Computed values

formula	space group	system	theory	remark	result
hydroxylated wz-ZnO(0001) with 5.6 bridging OH per nm²	-	reaction O-H* + SiH(NMe2)3 → O-SiH(NMe2)2* + HNMe2 (first ligand exchange), lateral cell area of 1.08 nm²	HSE06-D3(BJ)//r2SCAN+rVV10	not checked against measurements; a more strongly bound state lies off this path; the polar slab has an unscreened field	E_ads before reaction (negative = bound) -1.36 eV
amorphous gallium-zinc oxide (1:1 Ga:Zn)	-	Ga atom (with a share of the trapped electrons; neighbours O at 1.86, 1.87 and 1.89 Å; nearest metal Ga at 2.58 Å; 2.88 Å from the defect) at interstitial H (charge -1; as a hydroxyl; nearest metals Zn at 2.6 Å, Ga at 2.6 Å, Zn at 2.7 Å, Zn at 2.8 Å and Ga at 2.9 Å)	HSE06 ΔSCF on r2SCAN geometries	not checked against measurements; a learned potential made the glass; metals trap two of the electrons; without the cell's charged background, about 0.2 eV higher per unit of positive charge	ΔBE(Ga 2p) relative to the Ga mean in the defect-free film -0.50 eV
gas-phase addition MoO2(acac)2 + BH3 → MoH(O)(BH2O)(acac)2	-	acac: acetylacetonate	ωB97X-D3(BJ)	-	Hirshfeld stockholder charge of the first reactant's molybdenum atom 0.93 e; d(B–H) of the reacting bond in the second reactant 1.20 Å; Mayer bond order of the second reactant's reacting boron–hydrogen bond 0.98; q_Hirshfeld(B) in reactant 2 0.18 e
clean Cu(110)	-	surface Cu atom (bonded to 7 Cu, and to Cl and Mo of the adsorbate; 0.1 Å above the adsorbate-free surface's top heavy atom; one of 4 alike) beside the adsorbed product of the step MoCl5 → MoCl4* + Cl*, coverage 0.93 × 10¹⁴ cm⁻²	r2SCAN on r2SCAN+rVV10 geometries	the product may have lower forms	Cu Bader charge (ground state) 0.17 e; final-state Bader charge of Cu, including the core-hole charge 0.67 e; range (max − min) of Cu 2p3/2 shifts over like atoms in the initial-state approximation 0.10 eV
tellurium-doped BP (F-43m) with a dopant concentration of 6.7×10²⁰ atoms/cm³ (1.56% of the phosphorus replaced)	-	neutral dopants in a periodic supercell, undoped r2SCAN lattice parameters, without SOC	HSE06 on r2SCAN geometries	not checked against measurements	Fermi velocity relative to that of the undoped band, corrected for supercell zone folding 1; unfolded spectral weight at the Fermi level 98 %; site-projected band weight on Te (Fermi surface) 3.5 %; band weight on replaced host atom (undoped, at FS) 1.0 %
rutile SnO₂	-	carbon dopant on an oxygen site, charge +3, spin 1/2, about C1 symmetry, nucleus: Sn with 5 O at 2.00 to 2.04 Å, 2.81 Å from the atom with the most spin	DD-PBE0 on HSE06 geometries	this charge is never the stable one; a lower, rearranged state exists; the isotropic part lacks core polarization	Fermi contact term of the ¹¹⁹Sn hyperfine interaction -336 MHz; anisotropic part (A∥ − a)/2 of the ¹¹⁹Sn hyperfine interaction -36.7 MHz
interstitial O near the interface of SiO2 on the polar faces of 4H-SiC	-	0.3 Å into the 4H-SiC from interface 1, the Si face, (0001), of 4H-SiC against SiO2, bonded to 1 C + 1 Si at charge 0, bonded to 4 Si at charge -2	DFT-r2SCAN	one site in one model; its depth differs with its charge; the same calculation in HSE06 missed its lab check	U_eff (q = -1) -4.68 eV
monoclinic ZrO₂	P2₁/c	magnesium dopant on a zirconium site adjacent to a titanium dopant on a zirconium site, charge 0, atom: O with 1 O at 1.50 Å, 1 Mg at 2.04 Å and 1 Zr at 2.22 Å, 2.0 Å from the defect	PBEsol ΔSCF on r2SCAN geometries	such values missed their lab check; less sure, as charge may have moved towards the hole	O 1s core-level shift relative to the same site in the perfect crystal 2.07 eV; O 1s BE shift referenced to the mean over O sites in the pristine host 1.84 eV
gaseous Ir(chd)	-	name: (1,3-cyclohexadiene)iridium	binary-encounter-Bethe (BEB) theory on G0W0 levels//ωB97X-D3(BJ)	not checked against measurements	maximum total electron ionization cross section σ_max 24.5 Å²; peak position of the electron-impact ionization cross section 68 eV
Si(100)-(2×1):H with one H bonded to each Si of every dimer	-	band of the skeletal bend at C bonded to three C and Ru (mixed with the skeletal bend at Ru bonded to five C and two Si; the lower in wavenumber of 2 such; one mode per cell) at the reacting site after the step Si-H* + Ru(EtCp)(dmpd) → Si-Ru(EtCp)* + Hdmpd (dmpd = 2,4-dimethylpentadienyl), A_cell = 1.2 nm²	DFT-PBEsol	the product may have lower forms	harmonic vibrational frequency 432 cm-1
the first transition state in the aqueous cleavage of the Si-Si bond of Si(OH)3-SiF3 (a cluster model of silicon) by HF2⁻	-	3 further explicit waters, etchant at 1 mol/L, associative path; at this point: Si-F forms	ωB97M-V/SMD//B3LYP-D4	-	Si-Si Wiberg bond order (bond to the leaving group) 0.80; charge of the central Si in Knizia's intrinsic atomic orbital scheme 1.51 e; IAO-derived partial atomic charge on the Si being displaced 1.58 e; Wiberg bond index (WBI) for the incipient Si–F bond 0.16
Ni(111) with an adatom	-	reaction NiCl2* + TMEDA(g) → NiCl2(TMEDA)* (TMEDA = tetramethylethylenediamine) at the added Ni atom (originally bonded to 3 Ni), A = 1.30 nm² per surface cell	RPBE//r2SCAN+rVV10	not checked against measurements; a state may be metastable	ΔE_rxn for the ligand-uptake step 0.45 eV